| crystal | space group | functional | result |
|---|---|---|---|
| KPdCl$_{2}$F | P4/mmm, No. 123 | r2SCAN | electron effective mass in the ab plane 0.99 mₑ; effective electron mass in the c direction 0.71 mₑ |
| Y$_{3}$CoAlS$_{7}$ | P6$_{3}$, No. 173 | r2SCAN | electron effective mass in the ab plane 28 mₑ; effective electron mass in the c direction 3.2 mₑ |
| Ca7V3N9 | P21/m | r2SCAN | b-axis electron effective mass 0.71 mₑ; electron mass 7° off the [10$\bar{1}$] direction 1.1 mₑ; electron eff. mass (27° off the (100) normal) 1.4 mₑ |
| double perovskite NaGdMgWO$_{6}$ | - | r2SCAN | b-axis electron effective mass 2.0 mₑ; electron eff. mass (6° off the (100) normal) 3.4 mₑ; m$_{e}$* (6° from [001]) 9.6 mₑ |
| α-HgCrO$_{4}$ | - | r2SCAN | effective electron mass at 10° to the a direction 1.3 mₑ; b-axis electron effective mass 5.7 mₑ; effective mass of electrons at an angle of 10° to the normal of the ab plane 14 mₑ |
| CaZnHf$_{2}$N$_{4}$ | Cmcm, No. 63 | r2SCAN | m$_{e}$*[100] 0.29 mₑ; b-axis electron effective mass 0.95 mₑ; effective electron mass in the c direction 2.0 mₑ |
| Ba$_{5}$Nb$_{2}$O$_{10}$ | Cmc2$_{1}$, No. 36 | r2SCAN | effective electron mass in the c direction 0.95 mₑ; m$_{e}$*[100] 1.0 mₑ; b-axis electron effective mass 2.2 mₑ |
| K$_{2}$CaI$_{2}$Cl$_{2}$ | I4/mmm, No. 139 | r2SCAN+rVV10 | electron effective mass in the ab plane 0.37 mₑ; effective electron mass in the c direction 0.39 mₑ |
| Yb$_{2}$WO$_{6}$ | P2/c, No. 13 | r2SCAN | effective electron mass at 5° to the a direction 42 mₑ |
| CsB5O8 | P21/c | r2SCAN | b-axis electron effective mass 0.49 mₑ; effective mass of electrons at an angle of 2° to the normal of the ab plane 0.53 mₑ; effective electron mass at 2° to the a direction 0.68 mₑ |
| U$_{2}$SiO$_{8}$·2H$_{2}$O | Fddd, No. 70 | r2SCAN | b-axis electron effective mass 12 mₑ; m$_{e}$*[100] 24 mₑ; effective electron mass in the c direction 48 mₑ |
| LiSrTeI | R$\bar{3}$m, No. 166 | r2SCAN+rVV10 | electron effective mass in the ab plane 0.42 mₑ; effective electron mass in the c direction 1.3 mₑ |